Compound; Symmetry; Theory; Remark; Compression modulus [GPa]
Zr₂TiMnAl₃; P6mm; SevenNet-l3i5 (machine-learned potential); doubtful: this method may have relaxed the cell to another structure than the given one; 121